| compound | space group | system | theory | result | experiment |
|---|---|---|---|---|---|
| orthorhombic PtTh | #63 | - | PBEsol | calculated band gap 0.00 eV | band gap = 0 eV (B_f, a metal, no gap) |
| tetragonal NiCoBa2Te4 | #99 | - | PBE | volume 29.5 Å3/atom | - |
| Fe6CoPt | P4/mmm | -3% uniaxial strain along [110], other dimensions held | revPBE | total magnetic moment per atom 2.26 μB/atom | - |
| cubic Cr4Mn3BaO12 | #204 | - | r²SCAN | largest atomic spin magnetic moment 3.830 μ_B | - |